Calculated properties

trigonal ordered In$_{0.75}$Al$_{0.25}$Sb$_{0.75}$P$_{0.25}$ in P3m1, trigonal
functional: PET-OMAD-S (machine-learned potential)
remark: without LO-TO splitting
maximum zone-center phonon frequency (no LO-TO splitting): 308 1/cm

hexagonal Cs$_2$NbS$_4$V in P$\bar{6}$m2, hexagonal
functional: DFT (LDA)
E$_f$: -1.4 eV/atom

monoclinic Cd$_4$S$_3$Te$_3$Zn$_2$ in Cm, monoclinic, (001) biaxial strain, ε = +1%
functional: DFT-PBEsol
strain energy per atom: 1.461 meV atom⁻¹
average in-plane stress (σ$_{xx}$ + σ$_{yy}$)/2 (tensile > 0): 0.955 GPa

C6H12N2O4 in P-1, at 1 GPa
functional: HSE06+D3
computed E$_g$ (direct): 4.909 eV

MgAgHg2Te4 in Ama2
functional: DFT-r2SCAN
density of states N(E) averaged over approximately E$_F$ ± 0.4 eV: 0.459 states/eV per atom
G$_H$: 9.51 GPa
polycrystalline Young's modulus (Hill): 26.46 GPa
Poisson's ratio from the Hill-averaged bulk and shear moduli: 0.390
isotropic aggregate V$_P$: 2.877 km s⁻¹
polycrystalline transverse sound velocity: 1.220 km s⁻¹

tetragonal Cl$_5$Cs$_2$Ni in P4/mmm, tetragonal
functional: DFT-PBEsol
cell volume per atom: 31 Å3/atom

Cu3Au-type Pt$_3$V, (001) biaxial strain, ε = +1%
functional: DFT-r2SCAN
density of states N(E) averaged over approximately E$_F$ ± 0.2 eV: 0.916 states/eV per atom
spin polarization ratio near the Fermi energy: 57.67 %
largest local spin magnetic moment μ$_{spin}$: 1.630 Bohr magnetons
strain energy per atom: 2.874 meV atom⁻¹
average in-plane stress (σ$_{xx}$ + σ$_{yy}$)/2 (tensile > 0): 3.239 GPa
measured: unstrained Pt3V (phase not stated): ordered moment 1 μB (for V, 1.7 K, atomically ordered)

cubic Cl$_6$CrCs$_2$In in Fm$\bar{3}$m, cubic, cell parameters taken from Cs$_2$InCrBr$_6$
functional: DFT-HSE06
⟨d$_{NN}$⟩: 2.807 Å
mean first-shell distance ⟨R⟩ for the Cl site: 2.397 Å

tetragonal La$_3$N$_3$P$_2$Pt$_2$ in I4/mmm, tetragonal
functional: DFT-PBEsol
E$_f$: -1.2 eV/atom

tetragonal CoNbRu$_3$Ti$_3$ in P4mm, tetragonal
functional: DFT (LDA)
density of states N(E) averaged over approximately E$_F$ ± 0.2 eV: 0.754 states/eV per atom
largest local spin magnetic moment μ$_{spin}$: 0.000 Bohr magnetons

orthorhombic Cu$_3$MnPt$_4$ in Pmmm, orthorhombic
functional: DFT-r2SCAN
cell volume per atom: 14 Å3/atom

monoclinic ordered MoSe$_{0.5}$Te$_{0.25}$S$_{1.25}$ in Cm, monoclinic
functional: optB88-vdW
cell volume per atom: 21 Å3/atom

trigonal BO$_5$PPb in P3$_1$21, trigonal
functional: B3PW91
computed energy gap: 6.4 eV

monoclinic ordered LaLiSi$_{0.25}$Ge$_{0.75}$ in C2, monoclinic
functional: DFT-PBEsol
θ$_D$^el: 223.9 K

orthorhombic AlTi$_6$W$_5$ in Immm, orthorhombic, under uniaxial strain of +3% in the [100] direction, other dimensions fixed
functional: TM
density of states N(E) averaged over approximately E$_F$ ± 0.4 eV: 1.134 states/eV per atom

orthorhombic Hf$_2$Si$_4$TaV in Pmm2, orthorhombic
functional: r2SCAN-L
computed energy gap: 0.0 eV